Simulation summary

compound & space group & observed & functional & remark & polycrystalline longitudinal elastic wave velocity vl [km/s] & polycrystalline shear wave velocity [km/s] & θD from the mean sound velocity [K] \\
\hline
VFe2Ga & Fm-3m & - & PET-OMAD-S (machine-learned potential) & - & 6.720 & 3.710 & 549.4 \\
rhombohedral GaTi2N & R-3m & - & PBEsol & - & 7.208 & 4.199 & 594.5 \\
cubic ordered Nb0.75Ta0.25 & Fm-3m & - & PET-MAD-S 1.6 (machine-learned potential) & - & 3.582 & 1.274 & 163.7 \\
indium(III) antimonide & - & longitudinal speed of sound = 3.4 km/s, transverse speed of sound = 1.91 km/s (293 K), Debye temperature = 203 K (referred to 0 K) & r2SCAN & - & 3.624 & 2.003 & 202.7 \\
monoclinic GaAu3Ca2 & Cm & - & PBEsol & - & 3.262 & 1.458 & 176.9 \\
Cu3AgBr4 & P-43m & - & GFN1-xTB (tight binding) & - & 3.481 & 1.356 & 154.3 \\
Th4N4BrCl3 & I4mm & - & PBEsol & - & 4.169 & 2.306 & 285.6 \\
orthorhombic Pt5Mn & Cmmm & - & HSE06 & - & 4.360 & 2.233 & 301.2 \\
Eu2AgMg & Amm2 & - & PBEsol & - & 2.593 & 1.377 & 149.5 \\
orthorhombic NiTaTi & Fmmm & - & PBEsol & - & 4.954 & 2.257 & 308.9 \\
monoclinic ordered PtSi0.5Ge1.5 & Pm & - & PBEsol & - & 4.601 & 2.403 & 311.3 \\
monoclinic Sc3Cd3As3Se2S & Cm & - & PBEsol & doubtful: it relaxed to a cell whose proportions differ from the given one's by over 8% & 3.918 & 1.501 & 168.4 \\
LaCo2Ag & P4/mmm & - & PBEsol & - & 4.157 & 2.096 & 276.2 \\
monoclinic Ga2B2AsPSb2 & C2 & - & PET-OMat-S+D3(BJ) (machine-learned potential) & - & 5.331 & 3.111 & 382.1 \\
cubic GaPd7 & Fm-3m & - & GFN1-xTB (tight binding) & - & 3.902 & 1.313 & 178.8 \\
tetragonal W3Mo3Nb4Ta2 & I4/mmm & - & PBEsol & - & 5.238 & 2.577 & 339.1 \\
cubic tin monophosphide & - & - & PET-OMAD-S (machine-learned potential) & - & 4.781 & 2.701 & 324.6 \\
orthorhombic ordered Mg0.25Cd0.75Te0.5S0.5 & Fmm2 & - & PBEsol & - & 3.708 & 1.733 & 189.8 \\
cubic Cr4NbHf & F-43m & - & MACE-MPA-0 (machine-learned potential) & - & 5.677 & 2.754 & 377.3 \\
rhombohedral CuNi2Co & R-3m & - & PBEsol & - & 6.072 & 3.227 & 488.8 \\
cubic Pt6Mg2C & Fm-3m & - & PET-MAD-S 1.6 (machine-learned potential) & - & 3.906 & 1.861 & 254.2 \\
cubic VLuBa2O6 & Fm-3m & - & PET-OMAD-S (machine-learned potential) & - & 5.551 & 2.858 & 399.3 \\
monoclinic SrBa5SSe3Te2 & Cm & - & PBEsol & - & 3.665 & 2.087 & 209.6 \\
orthorhombic Al6P5As & Pmm2 & - & PBEsol & - & 7.438 & 4.144 & 499.2 \\